{"formula": "zinc blende CdTe", "sg": "F-43m", "xc": "PBE+D3(BJ)", "calculated band-gap energy [eV]": 0.72, "measured": "band gap 1.45 eV (298 K)"}